Simulation summary

crystal  space group  case  theory  result
Nb$_5$VCoCu  Pmm2  -  r2SCAN  density of electronic states g(E) within roughly 0.2 eV on either side of the Fermi level 0.938 states/eV per atom
Mn4FePtNi4  P4mm  -0.8% biaxial strain in the (001) plane  HSE06  density of electronic states g(E) within roughly 0.2 eV on either side of the Fermi level 0.203 states/eV per atom; spin polarisation near the Fermi level 14.39 %; largest local spin magnetic moment μ$_{spin}$ 4.062 μB; strain energy 0.881 meV per atom; ⟨σ$_∥$⟩ (tension positive) -1.296 GPa
MoFeIr2  P4/mmm  +2.4% uniaxial strain along [001], other dimensions held  HSE06  density of electronic states g(E) within roughly 0.2 eV on either side of the Fermi level 0.412 states/eV per atom; Fermi velocity averaged over the Fermi surface 5.094 10⁵ m/s; strain energy 13.67 meV per atom; stress along the uniaxial loading direction (positive for tension) 13.51 GPa
NpNi$_2$  Fd$\bar{3}$m  -  r²SCAN+SOC  density of electronic states g(E) within roughly 0.2 eV on either side of the Fermi level 1.267 states/eV per atom; largest local spin magnetic moment μ$_{spin}$ 3.349 μB; maximum magnitude of the site-projected orbital moment 2.133 μB